Computed values

Formula & Symmetry & Method & Result \\
\hline
CsTl2RhF6 & P2_1/c & r2SCAN meta-GGA & mean Bader basin volume V_Bader of Cs 35.0 Å3; mean Bader basin volume V_Bader of Tl 30.9 Å3; mean Bader basin volume V_Bader of Rh 12.0 Å3; mean Bader basin volume V_Bader of F 15.1 Å3 \\
PdPt10In6 & C2/m & r2SCAN meta-GGA & mean Bader basin volume V_Bader of Pd 18.3 Å3; mean Bader basin volume V_Bader of Pt 19.0 Å3; mean Bader basin volume V_Bader of In 14.4 Å3 \\